## tetragonal GaSe [I4/mcm], +2.4% uniaxial strain along [110], other dimensions held
LDA results
E_strain: 2.130 meV/atom
uniaxial stress σ (positive in tension): 1.479 GPa